First-principles data

With r2SCAN+rVV10, we obtain for hexagonal RbTlO2 [No. 194] a ΔH_f of -1.20 eV atom⁻¹.
Calculations on monoclinic TaReO6 [No. 4] with r²SCAN yield a ΔH_f of -2.27 eV atom⁻¹.
Calculations on alpha-copper gallium oxide with r2SCAN+rVV10 yield a ΔH_f of -1.55 eV atom⁻¹.
Calculations on cubic La2AgIn [No. 225] with GGA-PBE yield a ΔH_f of -0.38 eV atom⁻¹.